Calculated properties

When the (110) surface of Cu₇Ag₂ in I4/mmm, tetragonal (3.9-Å-thick slab) is calculated with PBEsol (remark: doubtful), the DOS within ~0.2 eV of E_F is 0.326 states/eV per atom.
When the (0001) surface of HoOF in R-3m, rhombohedral (6.3-Å-thick slab) is calculated with PBEsol+U, the net spin moment is 1.33 μB per atom.
We ran MS-PBEl on the (100) surface of NdNi2P2 in I4/mmm (3.9 Å film) and found that its calculated band-gap energy is 0.00 eV.
When the (101) surface of NiMo₄Ta₅ in P4/mmm, tetragonal (9.4-Å-thick slab) is calculated with vdW-DF-cx, the DOS within ~0.2 eV of E_F is 1.032 states/eV per atom.
We ran optB88-vdW on Ru4Zn23In in Cmmm and found that its DOS within ~0.4 eV of E_F is 0.370 states/eV per atom.
When VScO₃ in R-3, rhombohedral is calculated with AM05, the DOS within ~0.2 eV of E_F is 0.597 states/eV per atom, the spin polarization around the Fermi energy is 100 % and the maximum local spin moment is 1.766 Bohr magnetons.
We ran PBEsol on the point defect Ca(Mg) in Ga₅Mg in R32, rhombohedral (dopant: Ca, 12.5%) and found that its DOS within ~0.4 eV of E_F is 0.366 states/eV per atom.
When CsMoO3 in P21/m is calculated with PBEsol, the maximum local spin moment is 0.859 Bohr magnetons.
We ran optB88-vdW on the (110) surface of BiCuCa in F-43m, cubic (4.7-Å-thick slab) and found that its DOS within ~0.2 eV of E_F is 0.126 states/eV per atom.
When the neutral point defect V(Zn) (next to 2 Ag, 1 La and 11 Zn) in Zn₁₀Ag₂La in P-1, triclinic (26-atom host supercell, chemical potentials taken from the elemental phases) is calculated with PET-OMat-S (machine-learned potential), the energy of formation is 0.83 eV.
When the neutral point defect V(Nb) (next to 3 C and 3 N) in NbHfCN in P3m1, trigonal (32-atom supercell) is calculated with PBEsol, the DOS within ~0.4 eV of E_F is 0.325 states/eV per atom.
We ran HSE06 on the (11-20) surface of CdPb₄STe₄ in R-3m, rhombohedral (6.6-Å-thick slab) and found that its calculated direct band gap is 0.816 eV.
When the (11-20) surface of SrRuGe3 in P63/mmc (12.3 Å film) is calculated with r2SCAN, the work function φ is 4.11 eV.
We ran r2SCAN on the (010) surface of Zn₅Ir₆Ge in Cmmm, orthorhombic (12.7-Å-thick slab) and found that its work function φ is 4.95 eV.
When the point defect Pb(Cu) (site 2 of 3) in ordered CuGa₀.₅Al₀.₅O₂ in Imm2, orthorhombic (1/8 substitution) is calculated with r2SCAN, the ΔE_sub is 1.46 eV.
When the (010) surface of GaZn₃Cu in Cmcm, orthorhombic (17.2-Å-thick slab) is calculated with PBEsol, the specific surface energy is 1.12 J/m².
We ran PET-OMat-S (machine-learned potential) on the (110) surface of Cs₂SeCl₆ in Fm-3m, cubic (10.9-Å-thick slab) and found that its specific surface energy is 0.07 J/m².
When Nb5Te4 in I4/m is calculated with PBEsol, the c33 is 152.5 GPa, the c44 is 66.43 GPa, the isotropic Poisson ratio (VRH) is 0.298, the polycrystalline P-wave velocity is 4.449 km s⁻¹, the polycrystalline shear wave velocity is 2.387 km s⁻¹ and the elastic Debye temperature θ_D is 286.3 K.
When the (001) surface of W3Cr2 in P4/mmm (7.6 Å film) is calculated with HSE06, the work function φ is 4.36 eV.
When Ca4Mg3CoS8 in Fmm2 is calculated with PET-OMat-S (machine-learned potential), the volume is 21.0 Å³ per atom.
When ordered Mn₃Ge₀.₅Si₀.₅ in Pm-3, cubic is calculated with PBEsol, the DOS within ~0.4 eV of E_F is 1.431 states/eV per atom, the spin polarization around the Fermi energy is 28.52 % and the maximum local spin moment is 0.618 Bohr magnetons.
When the point defect P(N) (3-fold site) in Zr₃N₄ in R-3m, rhombohedral (1/28 substitution) is calculated with PBEsol, the calculated widest band gap in the vicinity of the Fermi level is 0.946 eV and the calculated energy gap between occupied and unoccupied states is 0.946 eV. As measured, undoped Zr3N4 (cubic (c-Zr3N4), I-43d) has a band gap of 1.6 eV.
We ran r2SCAN+rVV10 on the point defect Mn(Ni) (site 4 of 5) in Ni₅Pd₇Co₂ in P3m1, trigonal (dopant: Mn, 20%) and found that its DOS within ~0.4 eV of E_F is 0.974 states/eV per atom, its spin polarization around the Fermi energy is -62.60 %, its net μ_spin per cell is 13.4 Bohr magnetons and its maximum local spin moment is 3.871 Bohr magnetons.
When Sc3Ir2Sn in P4/mmm is calculated with PET-OMat-S (machine-learned potential), the bulk elastic modulus is 101 GPa.